Calculated properties

PBEsol ΔSCF on r²SCAN+rVV10 geometries gives an N atom (bonded to 2 C and Hf, and to Hf of the surface; one of 2 alike) of intact adsorbed Hf(NMe2)4 on hydroxylated m-HfO2(001) slab with 7.6 bridge-bonded OH per nm² of surface (coverage 0.95 per nm²) (remark: not checked against measurements; at best metastable, as a reacted form is lower) a core-level N 1s binding-energy shift (relative to N bonded to 2 C and Hf in gaseous Hf(NMe2)4) of -0.33 eV.
HSE gives Sn on Ge's site next to a vacancy of Si in zinc-blende SiGe (F-43m) (an ordered alloy, charge -1, spin 1/2, about Cs symmetry, nucleus: Si with 4 Ge at 2.40 to 2.46 Å, 4.54 Å from the atom with the most spin) (remark: sensitive to the k-mesh) a net spin on the atom (in its Voronoi cell) of -0.009 electrons, a net s spin on the atom (in its PAW sphere) of -0.001 electrons and a net p spin on the atom (in its PAW sphere) of -0.002 electrons.
HSE predicts that an O atom (bonded to 2 Si at 1.61 to 1.64 Å with an angle of 132°; 4.2 Å from the defect's centre; 0.8 Å into the amorphous SiO2 from the Si0.75Ge0.25/SiO2 interface at the channel's upper face) at a Si vacancy with added 2 H (charge -1; spin moment 1 μB; 2.5 Å into the Si0.75Ge0.25 from the Si0.75Ge0.25/SiO2 interface at the channel's upper face) in a stack of HfO2/SiO2 on strained Si0.75Ge0.25(001) lattice-matched in plane to Si (remark: one small model of the interface; the alloy is an ordered stand-in) has an intrinsic-atomic-orbital (IAO) charge of O (ground state) of -0.91 e.
HISS predicts that an As_O center in corundum (alumina) (net spin 1 μB at charge +2 and 0 μB at charge +1) (remark: one charge is never the lowest (negative U); such values missed their lab check) has a vertical emission energy if radiative (electron capture at charge +2) of 4.29 eV, a vertical photoionization energy (electron release from charge +1) of 7.30 eV, a vertical emission energy if radiative (hole capture at charge +1) of 2.15 eV and a vertical photoionization energy (hole release from charge +2) of 5.15 eV.
DD-r²SCAN + one-dimensional multiphonon theory with HSE06 coupling predicts that Pt on Si's site next to interstitial F in diamond cubic Si (Fd-3m) (net spin 0 μB at charge +1 and 1 μB at charge 0, in a metastable form at charge +1) (remark: from an extrapolated curve; other routes probably dominate; such values missed their lab check badly, and real capture can be far faster) has a direct multiphonon capture cross-section at 300 K (electron capture at charge +1) of 1.7e-21 cm².
RPBE//rev-vdW-DF2 predicts that SiH2Cl2 on Cl-precovered (7.2 Cl/nm²) Ru/Si-terminated CsCl-type RuSi(110) (0.97 nm² cell) (remark: the same calculation in rev-vdW-DF2 missed its lab check on clean surfaces; the layer rearranges into a higher form than its reference, and a lower one may exist) has an adsorption energy (negative if bound) of 1.01 eV.
r²SCAN on HSE06 geometries predicts that Hf_Si–Mg_Si in beta-silicon nitride (P6_3/m, No. 176) (charge -1, spin 1/2, about Cs symmetry, nucleus: Mg with 4 N at 1.90 to 2.01 Å, part of the defect, 2.01 Å from the atom with the most spin) (remark: the sign means little, as η is near 1) has a quadrupole coupling eQVzz/h of ²⁵Mg of 13.4 MHz.
r²SCAN predicts that a Ga atom (bonded to 4 O; 3.88 Å from the defect) at an O vacancy holding one H (charge -1; as H on metal; the missing O was bonded to 1 In and 2 Ga; nearest metals In at 1.7 Å, Ga at 1.9 Å, Ga at 1.9 Å, Ga at 3.2 Å and Ga at 3.6 Å) in amorphous oxide with a metal composition of In:Ga:Zn = 1:4:1 (remark: not checked against measurements; a learned potential made the glass; metals trap two of the electrons, and in HSE06 such forms are almost never as stable as charge +1; without the cell's charged background, about 0.2 eV higher per unit of positive charge; with the core hole its sign may differ) has an initial-state Ga 1s binding-energy shift (relative to its element's mean in the defect-free film) of -0.24 eV and an initial-state Ga 1s binding-energy shift (relative to the same atom without the defect) of -0.13 eV.
LAK on r²SCAN geometries predicts that a Ga atom (bonded to 4 O; 3.84 Å from the defect) at an O vacancy (charge 0; the missing O was bonded to 2 In and 2 Ga; nearest metals Ga at 1.0 Å, Ga at 2.2 Å, In at 2.2 Å, In at 2.8 Å and Ga at 3.2 Å) in In-Ga-O in the amorphous phase (In:Ga at. ratio 1:5) (remark: such values missed their lab check; a learned potential made the glass; the sign means little, as η is near 1) has a quadrupole coupling C_Q of ⁷¹Ga of 21.3 MHz.
B2GP-PLYP-D3(BJ)//ωB97X-D3(BJ) predicts that the gas-phase dissociative electron attachment e⁻ + SbMe2(NEtMe) → SbMe(NEtMe)⁻ + CH3 (remark: not checked against measurements) has a thermochemical threshold energy at 0 K of 1.51 eV.
DD-PBE0 on HSE06 geometries predicts that S_C–C_i in carbon (C) (Fd-3m, No. 227) (charge +1, spin 1/2, about C1 symmetry, nucleus: C with 3 C at 1.33 to 1.47 Å and 1 S at 1.73 Å, part of the defect, 1.33 Å from the atom with the most spin) has an isotropic ¹³C hyperfine coupling a of -25.1 MHz, an axial ¹³C hyperfine coupling b (A∥ = a + 2b) of -2.65 MHz and a net spin on the atom (in its Voronoi cell) of 0.003 electrons.
r²SCAN+rVV10 predicts that the reaction As-As + HF → As-F + H-As of one molecule with one As-As bond in As2Se3 in the amorphous state (at one 2.51 Å bond picked as typical, with the attacked As bonded to 2 Se and 1 As, and the leaving As to 2 Se and 1 As at angles of 94° and 101° to the bond, with the molecule beside it, before it reacts) (remark: a learned potential made the glass) has a distance from the attacked As to the leaving As of 2.52 Å, a distance from the attacked As to the molecule's F of 3.78 Å, a distance from the molecule's F to the transferred H of 0.97 Å and a distance from the leaving As to the transferred H of 3.47 Å.
r²SCAN molecular dynamics gives the recoil ejection of Mo from the surface of Cl-modified Mo(110) (4.8 Cl nm⁻² added to the bare surface) (kick along the outward normal to the Mo atom, which has 10 Mo-Mo and 2 Mo-Cl bonds to the surface and lies 1.82 Å below the highest atom, 0.84 nm² cell at 0 K, one trajectory after a recoil of 9.989 eV) a kinetic energy of the Mo along the normal (at 143.76 fs) of 0.79 eV, a kinetic energy of the Mo along the normal (at 192.88 fs) of 0.43 eV and a kinetic energy of the Mo along the normal (at 255.4 fs) of 0.24 eV.
r²SCAN predicts that an Ar_i center in palladium (Pd) (Fm-3m, No. 225) (another low site, Ar takes a site of Pd and pushes that atom out, Ar next to 13 Pd, host Pd displaced off the lattice sites, 0.06 Å from the nearest ideal Pd site) (remark: run without spin, though r2SCAN would give the crystal moments) has a shortest Ar-Pd distance of 2.88 Å.
rev-vdW-DF2//r²SCAN+rVV10 predicts that the reaction SiH3CH3(g) → SiH2CH3* + H* (dissociative adsorption) at the two atoms of one dimer (bare Si and bare Si) on 3C-SiC(001)-2x1, H-covered except at the site (1.52 nm² cell) (remark: r2SCAN+rVV10 missed its lab check on barriers) has an activation barrier (from the adsorbed state) of 0.20 eV, a transition-state energy (relative to the separated reactants) of -0.41 eV and a reverse barrier of 2.43 eV.
HSE gives Ca on Ga's site next to Sc on Ga's site in wurtzite GaN (P63mc) (charge 0, spin 1/2, about C1 symmetry, nucleus: N with 4 Ga at 1.92 to 1.96 Å, 2.88 Å from the atom with the most spin) an isotropic ¹⁴N hyperfine coupling a of 4.00 MHz, an axial ¹⁴N hyperfine coupling b (A∥ = a + 2b) of 3.39 MHz, a quadrupole coupling eQVzz/h of ¹⁴N of 0.23 MHz, a field-gradient asymmetry η of 0.56, a net spin on the atom (in its Voronoi cell) of 0.060 electrons and a net s spin on the atom (in its PAW sphere) of 0.002 electrons.